Calculated properties

Calculations on Nb5B6 in Cmmm, orthorhombic (-1% biaxial strain in the (001) plane) with PBEsol yield a DOS within ~0.4 eV of E_F of 0.278 states/eV per atom, a ΔE vs. the undeformed cell of 4.079 meV atom⁻¹ and an average of the two in-plane principal stresses (tension taken as positive) of -6.069 GPa. With HSE06, we obtain for ordered BaSi0.25Ge0.75 in Cm, monoclinic (+1.6% uniaxial strain along [010]) a computed band gap of 0.0 eV. With HSE06, we obtain for Cr2VTiN4 in Pm, monoclinic (remark: doubtful) a max. atomic spin moment m_s of 2.723 μ_B. With PBEsol+DMFT, we obtain for FePt3Ni8 in P2/m a long-time d-shell moment in the paramagnet (maximum over sites) of 2.642 μ_B and a max. d-shell μ_inst of 2.853 μ_B. Calculations on PbBaNCl in Pmm2, orthorhombic (at 3 GPa) with vdW-DF3-opt1 yield a volume of 25 Å³/atom. Calculations on Ni6Fe5Ge in C2/m, monoclinic with MACE-MPA-0 (machine-learned potential) yield a formation energy of -0.1 eV/atom. Calculations on InTlKF7 in Immm, orthorhombic (Imm2 order with 100% unlike pairs) with HSE06 yield a volume of 16 Å³/atom. With r2SCAN, we obtain for Mo3NbTa2 in I4/mmm, tetragonal (I4/mmm order with 67% unlike pairs) a DOS within ~0.4 eV of E_F of 0.744 states/eV per atom and a total energy with respect to the P4/mmm-ordered phase of 0.603 meV atom⁻¹. With WC, we obtain for TiMnCoSn in F-43m a DOS within ~0.2 eV of E_F of 0.308 states/eV per atom and a mean Fermi velocity ⟨v_F⟩ of 1.500 10⁵ m/s. With HSE06, we obtain for Al2Rh2Y in I4/mmm, tetragonal a volume of 18 Å³/atom. With PBEsol, we obtain for CuNb in P4/mmm, tetragonal a DOS within ~0.2 eV of E_F of 0.870 states/eV per atom and a mean Fermi velocity ⟨v_F⟩ of 5.082 10⁵ m/s. With PBEsol, we obtain for Al4NiRu3 in Cmmm, orthorhombic (+0.8% uniaxial strain along [001]) a computed band gap of 0.0 eV.